DFT results

Crystal, Space group, System, Method, Remark, Result, expt.
tetragonal ordered Ge0.5Si0.5ZrO4, I-4, -, PBEsol, -, D_calc 5.630 g cm⁻³; average nearest-neighbour interatomic distance 1.790 Å; unit cell dimension a 4.805 Å; lattice constant c 10.51 Å; mean bond length between the Ge site and its 4 nearest neighbours 1.772 Å, -
tetragonal La2FeAlO6, P4/mmm, -, HSE06, doubtful, net spin moment 0.2 μB/atom, -
orthorhombic LaZn2, Imma, -, PW91, -, electronic density of states near the Fermi level (within about 0.2 eV) 0.856 states/eV per atom, -
monoclinic Co2Ag2Al3, Cm, -1% uniaxial deformation along [001], EAM (force field), doubtful: it relaxed to a cell whose proportions differ from the given one's by over 8%, E_strain 0.731 meV per atom; uniaxial stress (tension positive) -1.576 GPa, -
trigonal ordered In0.25Ga0.75S, P3m1, -, PET-OMat-S+D3(BJ) (machine-learned potential), -, Voigt–Reuss–Hill shear modulus 20.57 GPa; VRH Young's modulus 51.01 GPa; stiffness matrix element C11 100.1 GPa; stiffness matrix element C12 28.18 GPa; stiffness matrix element C13 10.67 GPa; stiffness matrix element C33 36.58 GPa, -
rhombohedral LiAg3H4F8, R-3m, -, PET-MAD-S 1.6 (machine-learned potential), -, average volume per atom 12 Å^3/atom, -
trigonal ordered Cd0.8Hg0.2S, P3m1, -, PBEsol, -, unit cell dimension a 4.138 Å; lattice constant c 33.66 Å; D_calc 5.393 g cm⁻³; average nearest-neighbour interatomic distance 2.529 Å; shortest bond length from Hg to its first coordination sphere 2.541 Å; maximum distance from Hg to its first-shell neighbors 2.548 Å, "Cd0.8Hg0.2S (phase not stated): density = 5.492 g/cm³ (orthorhombic, calculated from X-ray cell)"
trigonal AlGa2N3, P3m1, -, PBEsol, -, bulk modulus B 193 GPa, -
rhombohedral InBSb2, R3m, at 1 gigapascals, PBEsol, -, average volume per atom 25 Å^3/atom, -
tetragonal GeF4, I4/mmm, at 2 gigapascals, r2SCAN+D3(BJ), doubtful, directional harmonic mean hole mass ⟨1/m_h*⟩⁻¹ 2.511 m0, -
trigonal ordered In0.5Ga0.5Sb, P3m1, -1% (0001) biaxial strain, SevenNet-0 (machine-learned potential), without LO-TO splitting, maximum zone-center phonon frequency (no LO-TO splitting) 174 cm-1, -
B2 YRh, Pm-3m, -, PET-OMAD-S (machine-learned potential), without LO-TO splitting, maximum zone-center phonon frequency (no LO-TO splitting) 148 cm-1, -